{"compound": "TaC (tantalum carbide)", "space_group": "Fm-3m", "system": "Co-for-Ta substitution (Co_Ta), chemical potentials bounded by the elemental phases or spontaneous vacancy formation, competing compounds not considered", "method": "optB86b-vdW on r²SCAN geometries", "remark": "not checked against measurements", "Co impurity formation energy in the Ta-rich limit, referenced to bulk Co [eV]": 2.68, "Co impurity formation energy in the C-rich limit, referenced to bulk Co [eV]": 2.08}
{"compound": "thermal ALD of MoSi2 on Si-terminated tetragonal MoSi2(112) from MoF6, then Si3H8", "system": "doses: 10 Pa for 2 s then 100 Pa for 10 s, with 5 s purges", "method": "a mean-field microkinetic model on optB88-vdW//rev-vdW-DF2 (worse than guessing on published processes)", "remark": "this model missed its lab check; some by-products' volatility is assumed; saturation is unsure, as dense layers rebuild the surface; no growth of MoSi2; that may be false, as this functional puts deposition too far uphill; not yet steady", "net GPC (Mo, 100 °C) [atoms/nm²]": 0.00, "net GPC (Si, 100 °C) [atoms/nm²]": 0.00}
{"compound": "single gas-phase pair of neutral Nb and Xe atoms", "system": "lowest state identified, spin-unrestricted SCF", "method": "scalar-relativistic r²SCAN", "expectation value of the total spin-squared operator S² at r = 1.4 Å": 8.78, "expectation value of the total spin-squared operator S² at r = 1.5 Å": 8.77, "expectation value of the total spin-squared operator S² at r = 1.6 Å": 8.76, "expectation value of the total spin-squared operator S² at r = 1.8 Å": 8.76, "expectation value of the total spin-squared operator S² at r = 2 Å": 8.76, "expectation value of the total spin-squared operator S² at r = 2.2 Å": 8.76}
{"compound": "native oxide of molybdenum, modeled as amorphous MoO3 with 4.1 OH per nm²", "system": "reaction Ru(C6H6)(chd) → C12H13Ru* + H* (by C-H scission; Ru(C6H6)(chd) = (benzene)(1,3-cyclohexadiene)ruthenium), 1.46 nm² surface unit cell, gas-phase pressure of 10 Pa", "method": "transition-state theory on r²SCAN+rVV10", "remark": "this method missed its lab check on sticking probabilities; a by-product's leaving isn't counted; a lower path may exist; an upper limit; its electronic state is in doubt; one patch of a glass that a learned potential made; the product can fall back, so it assumes a further step that takes 1 s; with estimated vibrations", "log10 of the site-normalized net reaction rate in s⁻¹ at 150 °C, with competing channels neglected": -8.9, "log10 of the site-normalized net reaction rate in s⁻¹ at 250 °C, with competing channels neglected": -7.4, "log10 of the site-normalized net reaction rate in s⁻¹ at 350 °C, with competing channels neglected": -7.0, "log10 of the site-normalized net reaction rate in s⁻¹ at 450 °C, with competing channels neglected": -8.1}